AcBC2N2 [#11] was studied in PBEsol, where its cell volume per atom equals 13.1 Å³ per atom.
MnGeTe2 [#129] was studied in r2SCAN+rVV10, where its site magnetic moment (max.) equals 4.13 μB, its magnetization equals 0.00 T and its energetic preference for ferromagnetism over the lowest-lying alternative ordering equals -417 meV per magnetic atom.